First-principles data

According to B3LYP-D4/C-PCM with 12 explicit outer waters, aqueous [Si(H2SiO4)(OH)3]⁻ (tetrahedral, singlet, ligand bound by 1 O, protonated at O ×2; ligand, in any protonation state: silicate) has a mean bond length from Si to the ligand's O of 1.616 Å, a mean bond length from Si to hydroxide of 1.638 Å, a number of hydrogen bonds donated to the outer waters of 5 and a number of hydrogen bonds accepted from the outer waters of 7.